First-principles data

crystal  case  theory  remark  result
an O vacancy with added S near the interface of Al2O3 on GaN(0001)  0.8 Å into the amorphous Al2O3 from interface 1, the Ga face, (0001), of GaN against Al2O3  HISS  one site in one model; a metastable level in HSE06; includes a wider rearrangement of the stack; the same calculation in HSE06 missed its lab check  ε(+2/+1) − E_VBM, GaN 1.75 eV
N vacancy in the near-interface region of Si3N4 on polar-face GaN  1.4 Å into amorphous Si3N4 from interface 2 (N face, (000-1), of GaN)  r2SCAN meta-GGA  one site in one model; one charge is only metastable; the same calculation in HSE06 missed its lab check  ε(+1/0) − E_VBM, GaN 2.63 eV
V_O–H pair near the SiO2/GaN heterointerface on the polar faces  2.5 Å into amorphous SiO2 from interface 1 (Ga face, (0001), of GaN)  TASK  one site in one model; a metastable level in HSE06; the passivant doesn't stay bonded at the defect; the defect moves or rebonds away from this site; the same calculation in HSE06 missed its lab check  ε(+3/+2) − E_VBM, GaN 2.24 eV
a Ga vacancy with added 3 H near the interface of Al2SiO5 on GaN(0001)  3.5 Å into the GaN from interface 1, the Ga face, (0001), of GaN against Al2SiO5  HSE06 hybrid DFT  one site in one model; a metastable level; includes a wider rearrangement of the stack; an unsure charge correction; its depth differs with its charge; this method missed its lab check  ε(+5/+4) − E_VBM, GaN 1.56 eV; ε(+4/+3) − E_VBM, GaN 1.63 eV; ε(+3/+2) − E_VBM, GaN 1.67 eV